First-principles data

Li2NaSb (P63mc) by MACE-MPA-0+D3(BJ) (machine-learned potential) -> transverse wave speed cT in a polycrystalline solid 2.566 km s⁻¹, θD^el 304.6 K
FeSi-type CoSi (001) surface, 4.4 Å thick film by PBEsol -> surface energy per unit area 2.21 J/m²
Hf2SeTe3 (P3m1) by rVV10 -> electronic density of states near the Fermi level (within about 0.4 eV) 0.365 states/eV per atom
MoWSi4 (110) surface (Cmme), 3.9 Å thick film by PBEsol -> electron work function 5.06 eV
rutile VO2 (100) surface (P42/mnm), 9.1 Å thick film by PBE -> total magnetic moment per atom 0.33 μB per atom
Al2CoO4 spinel, neutral O vacancy (V_O), supercell size: 56 atoms by PBEsol -> cell spin magnetic moment 0.000 Bohr magnetons, maximum local spin moment 2.308 Bohr magnetons
Zr2CO (110) surface (P4/mmm), 9.2 Å thick film by LDA (VWN) -> electronic density of states near the Fermi level (within about 0.2 eV) 0.403 states/eV per atom
Al2AsP (P4/mmm) by PET-OMat-S (machine-learned potential) -> θD^el 444.2 K
Sn2PbO3 (P21/m) by r2SCAN+rVV10 -> theoretical Eg^dir 2.211 eV
periclase (MgO), (001) face, 12.6 Å thick film by PBE+D3 -> electron affinity (EA) 1.14 eV [experiment: MgO (rocksalt, Fm-3m): electron affinity = 0.85 eV (300 K)]
Sn3GeO8 (C2/m) by HSEsol -> theoretical E_gap 2.65 eV
In2PAs (C222), S dopant on an As site (S_As), biaxially strained by +1% in the (110) plane ({100} in cubic notation), substituted fraction 1/8 by PBE+D3 (remark: doubtful) -> energy of substitution -0.52 eV
rhombohedral GaLaO3 (11-20) surface (R-3c), 8.3 Å thick film by PBEsol -> ionization potential (IP) 6.24 eV
GdCo3Ni2 (Cmmm) by WC (remark: not the ground state; doubtful: it includes the strain energy of another functional's geometry) -> energy relative to the composition-weighted average of GdNi5 and GdCo5 in their P6/mmm forms 26.00 meV/atom
Mo2Te3Se, isolated sheet by rSCAN (remark: doubtful) -> electron work function 4.52 eV
Ga3Al2P5 (R3m), (11-20) surface, 7.8 Å film by PBEsol -> ionization potential (IP) 5.55 eV